First-principles data

* [Ce(SO₄)(OH)(H₂O)₆] dissolved in water, dodecahedral, doublet, ligand bound by 1 sulfuryl O; ligand, in any protonation state: sulfate: ωB97M-V/SMD//B3LYP-D4 with no outer waters partial charge on Ce from IAO population analysis 1.38 e, q_IAO(SO₄ ligand) -1.56 e, ⟨q_IAO⟩ of the H₂O ligands 0.11 e, IAO charge on the hydroxide ligand -0.51 e, most positive H atomic charge (IAO) 0.427 e, spin density condensed to the cerium atom 1.01
* CoSi₂(110)/wz-AlN(0001)/CoSi₂(110) stack in short circuit, abrupt single-domain model, 8 cation planes across the film, CoSi₂ (Fm-3m fluorite) lattice-matched to the film by strain: HSE06 band edges on the r²SCAN+rVV10 line-up (remark: this method missed its lab check) electron injection barrier at the electrode from which the polarization points away 1.82 eV, Φ_n (P pointing toward the interface) 2.97 eV, φ_Bp at the interface where P points from the electrode into the film 3.88 eV, E_F − E_V at the interface that the polarisation points towards 2.73 eV
* a free-standing (010) film of 6 cation layers cut from antipolar orthorhombic (Pbca) ZrO2, indexed on a 10.1 × 5.3 × 5.1 Å cell, with 2 × (O replaced by 2 F) on each face per 51 Å² cell: r²SCAN+rVV10 (remark: not checked against measurements) Δd_1,2/d_bulk (cation layers counted from the surface, average of both surfaces) -1.2 %, Δd_2,3/d_bulk (cation layers counted from the surface, average of both surfaces) 0.3 %, Δd_3,4/d_bulk (cation layers counted from the surface, average of both surfaces) -0.2 %
* gaseous (tert-butyl)phosphine (PH2(tBu)), C atom (bonded to 3 C and P), isolated, in vacuum: r²SCAN ΔSCF on r²SCAN+rVV10 geometries C 1s CEBE (vs. vacuum, calibrated to one measured line) 290.77 eV, carbon 1s core-electron binding energy shift (ΔCEBE) from C bonded to 4 H in gaseous CH₄ -0.07 eV, initial-state contribution to the carbon 1s chemical shift from carbon with 4 bonded hydrogen neighbours in CH₄ vapour 1.33 eV, final-state effect on the C 1s core-electron binding energy shift from C bonded to 4 H in gaseous CH₄ -1.40 eV